Simulation summary

According to HSE06 on r2SCAN geometries, an In atom (neighbours O at 2.12, 2.14, 2.15 and 2.37 Å; nearest metal Zn at 3.15 Å; 3.22 Å from the defect) with the most spin in its sphere at an O vacancy holding one H (charge 0; as H on metal; the missing O was bonded to 1 In, 1 Ga and 1 Zn; nearest metals Zn at 1.8 Å, In at 2.4 Å, Ga at 2.8 Å, In at 3.2 Å and Zn at 3.4 Å) in a-InGaZnO$_4$ at a low density of 5.53 g/cm³ (remark: a learned potential made the glass; it may ionize in a larger cell; this form is never the stable one in HSE06) has a s-like net spin within the atom's PAW radius of 0.212 electrons, a p contribution to the atom's net spin in its projector augmented-wave (PAW) sphere of 0.075 electrons and a d-projected spin population within the atomic PAW sphere of 0.006 electrons.